Simulation summary

When Sc₃TiSn₂N₂ (space group P3m1, no. 156) (-0.8% (0001) biaxial strain) is calculated with LDA, the electronic DOS in a window of about ±0.2 eV centered on the Fermi energy is 0.392 states/eV per atom.
We ran r2SCAN+SOC on CoRu₂Sb (space group Fm3̄m, no. 225) and found that its electronic DOS in a window of about ±0.2 eV centered on the Fermi energy is 0.882 states/eV per atom, its largest on-site spin moment is 1.915 Bohr magnetons and its largest orbital moment magnitude on any atom is 0.096 Bohr magnetons.
We ran PBEsol on ZrNb₉ (space group P4/mmm, no. 123) and found that its electronic DOS in a window of about ±0.2 eV centered on the Fermi energy is 1.556 states/eV per atom.
We ran HSE06 on B2 TiRu (space group Pm3̄m, no. 221) (under uniaxial strain of -0.5% in the [111] direction) and found that its electronic DOS in a window of about ±0.2 eV centered on the Fermi energy is 0.156 states/eV per atom, its average v_F is 8.899 10⁵ m/s, its strain energy is 0.371 meV per atom and its uniaxial stress (tension positive) is -1.503 GPa.
When VAu₂ (space group P6/mmm, no. 191) is calculated with r²SCAN (remark: not the ground state; doubtful), the electronic DOS in a window of about ±0.2 eV centered on the Fermi energy is 0.597 states/eV per atom, the average v_F is 3.446 10⁵ m/s, the Hill shear modulus is 46.12 GPa, the E_VRH is 127.8 GPa, the elastic stiffness c11 is 276.0 GPa and the elastic stiffness c12 is 201.6 GPa.
When Co3AgCu2Au2 (space group R3m) is calculated with PBEsol, the electronic DOS in a window of about ±0.2 eV centered on the Fermi energy is 1.054 states/eV per atom, the spin polarization near E_F is -68.77 % and the largest on-site spin moment is 1.866 Bohr magnetons.
When TaMo₂Se₂Te₄ (space group P3m1, no. 156) is calculated with LDA, the electronic DOS in a window of about ±0.2 eV centered on the Fermi energy is 0.416 states/eV per atom.
When Ti₂AlC MAX phase (+4.5% biaxial strain parallel to (101̄0), zero out-of-plane strain) is calculated with HSE06, the electronic DOS in a window of about ±0.2 eV centered on the Fermi energy is 0.244 states/eV per atom, the strain energy is 59.55 meV per atom and the average in-plane stress (tensile positive) is 13.78 GPa.
When L11 PtCu (space group R3̄m, no. 166) (under uniaxial strain of -1.5% in the [112̄0] direction) is calculated with PBEsol, the electronic DOS in a window of about ±0.2 eV centered on the Fermi energy is 0.421 states/eV per atom, the average v_F is 7.540 10⁵ m/s, the strain energy is 2.823 meV per atom and the uniaxial stress (tension positive) is -4.559 GPa.
We ran PBEsol on Ge2PbC2 (space group Ima2) and found that its electronic DOS in a window of about ±0.2 eV centered on the Fermi energy is 0.341 states/eV per atom.
We ran r²SCAN on TaVN (space group P4/nmm, no. 129) and found that its electronic DOS in a window of about ±0.2 eV centered on the Fermi energy is 0.460 states/eV per atom.
We ran MVS on Sr₂Rh₂Ni (space group Immm, no. 71) and found that its electronic DOS in a window of about ±0.2 eV centered on the Fermi energy is 0.863 states/eV per atom.
We ran SCAN on YCoIn₅ (space group P4/mmm, no. 123) (under uniaxial strain of +2.4% in the [001] direction) and found that its electronic DOS in a window of about ±0.2 eV centered on the Fermi energy is 0.344 states/eV per atom.
We ran r²SCAN on ThPb (space group P4/mmm, no. 123) and found that its electronic DOS in a window of about ±0.2 eV centered on the Fermi energy is 0.642 states/eV per atom and its average v_F is 4.664 10⁵ m/s.
We ran WC on Ag5Ge (space group R32) and found that its electronic DOS in a window of about ±0.2 eV centered on the Fermi energy is 0.278 states/eV per atom.
We ran r²SCAN on ScTiHfN (space group P3̄m1, no. 164) and found that its electronic DOS in a window of about ±0.2 eV centered on the Fermi energy is 0.724 states/eV per atom, its Hill shear modulus is 58.81 GPa, its E_VRH is 152.8 GPa, its elastic stiffness c11 is 239.8 GPa, its elastic stiffness c12 is 106.6 GPa and its elastic stiffness c13 is 53.36 GPa.
We ran LDA on RhIn (space group C2/m, no. 12) and found that its electronic DOS in a window of about ±0.2 eV centered on the Fermi energy is 0.560 states/eV per atom and its average v_F is 4.928 10⁵ m/s.
We ran PBEsol on K2NiF4-type Sr₂RuO₄ (under an applied pressure of 15 GPa) and found that its electronic DOS in a window of about ±0.2 eV centered on the Fermi energy is 0.417 states/eV per atom.
When TaNiGa (space group P-62m) is calculated with HSE06, the electronic DOS in a window of about ±0.2 eV centered on the Fermi energy is 0.231 states/eV per atom.
When W₂Zr₃N₅ (space group P6̄m2, no. 187) is calculated with LDA, the electronic DOS in a window of about ±0.2 eV centered on the Fermi energy is 0.263 states/eV per atom.
When AlB₂ (space group P6/mmm, no. 191) (+2.4% [112̄0]/[11̄00] shear strain) is calculated with HSE06, the electronic DOS in a window of about ±0.2 eV centered on the Fermi energy is 0.107 states/eV per atom.
We ran PBEsol on Pd₄Cu₅ (space group C2/m, no. 12) (at the lattice parameters of Pd₄Ag₅) and found that its electronic DOS in a window of about ±0.2 eV centered on the Fermi energy is 0.463 states/eV per atom.
When La₃SnN₂ (space group I4/mmm, no. 139) is calculated with HSE12s, the electronic DOS in a window of about ±0.2 eV centered on the Fermi energy is 0.372 states/eV per atom.
When AgZnBi (space group C2/m, no. 12) (-1.2% (010) biaxial strain) is calculated with HISS, the electronic DOS in a window of about ±0.2 eV centered on the Fermi energy is 0.227 states/eV per atom, the strain energy is 0.862 meV per atom and the average in-plane stress (tensile positive) is -0.476 GPa.
When HfCo₂NiSi₅ (space group P3m1, no. 156) (under uniaxial strain of -1.6% in the [0001] direction) is calculated with SOGGA, the electronic DOS in a window of about ±0.2 eV centered on the Fermi energy is 0.398 states/eV per atom, the strain energy is 1.674 meV per atom and the uniaxial stress (tension positive) is -2.183 GPa.
We ran r²SCAN on Hf3FeIr2 (space group P4/mmm) (remark: doubtful) and found that its electronic DOS in a window of about ±0.2 eV centered on the Fermi energy is 0.539 states/eV per atom.
We ran LDA on B2 PdAl and found that its electronic DOS in a window of about ±0.2 eV centered on the Fermi energy is 0.314 states/eV per atom, its average v_F is 9.807 10⁵ m/s, its Hill shear modulus is 56.82 GPa, its E_VRH is 154.4 GPa, its elastic stiffness c11 is 218.7 GPa and its elastic stiffness c12 is 164.1 GPa.
When ScRh₄Ga₃ (space group Pmmm, no. 47) is calculated with WC, the electronic DOS in a window of about ±0.2 eV centered on the Fermi energy is 0.314 states/eV per atom.
When YPd₂Zn (space group Pmma, no. 51) is calculated with LAK, the electronic DOS in a window of about ±0.2 eV centered on the Fermi energy is 0.460 states/eV per atom.
When B2 TaRu (space group Pm3̄m, no. 221) (under an applied pressure of 3 GPa) is calculated with r²SCAN, the electronic DOS in a window of about ±0.2 eV centered on the Fermi energy is 1.494 states/eV per atom and the average v_F is 3.531 10⁵ m/s.
When Sr2Rh2GeSi (space group P4mm) (-2% biaxial strain in the (001) plane) is calculated with r²SCAN, the electronic DOS in a window of about ±0.2 eV centered on the Fermi energy is 0.484 states/eV per atom and the average in-plane stress (tensile positive) is -2.954 GPa.
We ran optB86b-vdW on ThFe₂Si₂ (space group I4/mmm, no. 139) (under uniaxial strain of -3.6% in the [100] direction) and found that its electronic DOS in a window of about ±0.2 eV centered on the Fermi energy is 0.642 states/eV per atom.